First-principles data

DFT-PBE run on ZrSn3S6Te2 in Cm, +1.2% biaxial strain in the (001) plane finished: V/N = 28.0 Å^3/atom
LAK run on SbBN2 in C2/m finished: D(E) averaged from about 0.2 eV below to about 0.2 eV above E_F = 0.082 states/eV per atom
DFT (LDA) run on Cd2HgSeTe2 in P3m1, (0001) in-plane biaxial strain of +1.5% (remark: doubtful: the gap is so narrow that the bands may be crossed or inverted) finished: computed smallest valence-to-conduction band gap at the same k-point = 0.069 eV
DFT-PBEsol run on Al3AsSb2 in I-4m2 finished: electron effective mass = 0.13 m_e
MACE-MPA-0 (machine-learned potential) run on GaSbSeTe2, 2D form finished: wavenumber of the lowest-lying optical phonon at the Brillouin zone centre (negative if imaginary) = -42.76 1/cm
DFT-PBE run on GeSc2SeTe3 in Imm2, uniaxially strained by -1.6% along [010] finished: energy relative to the unstrained structure = 2.736 meV/atom, uniaxial stress σ (positive in tension) = -1.998 GPa
PBE+D3(BJ) run on cubic CsSnBr3 in Pm-3m, uniaxially strained by +2% along [110] finished: computed band gap = 0.45 eV
DFT-PBEsol run on LiCuGa2S4 in Ama2 finished: formation energy from the elements = -0.77 eV atom⁻¹
PBE0@PBE run on Bi2Te2Se, 2D form, both in-plane lattice constants changed by +0.8% finished: VBM depth below vacuum = 6.09 eV
DFT-PBEsol run on NaMnF3 in Pm-3m (remark: doubtful) finished: hole effective mass (harmonic mean over directions) = 2.627 m_e
rVV10 run on FeC2N2S2 in P-1, +1.6% biaxial strain in the (001) plane, other dimensions held finished: total magnetic moment per atom = 0.00 μ_B/atom
GFN1-xTB (tight binding) run on Al3InP4 in P-43m, (001) in-plane biaxial strain of -0.5% finished: V/N = 22.5 Å^3/atom
MACE-MPA-0 (machine-learned potential) run on GeS, sheet, +1% biaxial strain in its plane finished: energy relative to the unstrained structure = 1.180 meV/atom, mean normal membrane stress (tension positive) = 0.454 N/m
DFT-PBEsol run on ScYAg6 in R-3m finished: computed band gap = 0.00 eV
optB88-vdW run on HfZrN2 in P4/nmm, (001) in-plane biaxial strain of +2% finished: D(E) averaged from about 0.2 eV below to about 0.2 eV above E_F = 0.323 states/eV per atom
DFT-PBE run on PdCoSi2 in P4/mmm finished: wavenumber of the lowest-lying optical phonon at the Brillouin zone centre (negative if imaginary) = 51.10 1/cm
MACE-MPA-0+D3(BJ) (machine-learned potential) run on InGaS2 in R3m, (0001) in-plane biaxial strain of -2% finished: V/N = 23.4 Å^3/atom
MACE-MPA-0 (machine-learned potential) run on AgGaO2 in P3m1 finished: wavenumber of the lowest-lying optical phonon at the Brillouin zone centre (negative if imaginary) = 14.02 1/cm
DFT (LDA) run on Cu finished: D(E) averaged from about 0.2 eV below to about 0.2 eV above E_F = 0.297 states/eV per atom, average Fermi velocity = 10.98 10⁵ m/s
MACE-MPA-0 (machine-learned potential) run on MgZnTe2 in P3m1 finished: V/N = 32.2 Å^3/atom
SevenNet-0 (machine-learned potential) run on Hf2N2ClBr, 2D form finished: average in-plane Young's modulus of the sheet = 95.92 N/m
DFT-PBE run on Ba2YTaO6 in P4/mmm (remark: doubtful: it includes the strain energy of another functional's geometry) finished: formation energy from the elements = -3.16 eV atom⁻¹
Stillinger-Weber (force field) run on Cd3ZnTe2Se2 in Pm, -1.5% biaxial strain in the (001) plane finished: V/N = 28.8 Å^3/atom
DFT-PBE run on ZrTa2Si3 in P-3m1 (remark: doubtful: it includes the strain energy of another functional's geometry) finished: formation energy from the elements = -0.27 eV atom⁻¹